Simulation summary

hybrid DFT (HSE06) run on SiO2 on Si(001) (model 4), Si dangling bond (backed by three Si, a centre of the Pb family) near the interface, 1.3 Å into the Si from interface 1 (remark: one site in one model; this method failed its lab check) finished: defect level for the vertical transition from charge 0 to -1, measured from the silicon valence band edge = 1.31 eV, reorganisation energy released in charge state -1 after vertical charge transition from 0 = 0.32 eV, defect level for the vertical transition from charge -1 to 0, measured from the silicon valence band edge = 0.52 eV, reorganisation energy released in charge state 0 after vertical charge transition from -1 = 0.47 eV, configuration-coordinate difference ΔQ between the 0 and -1 charge states = 3.0 amu^½ Å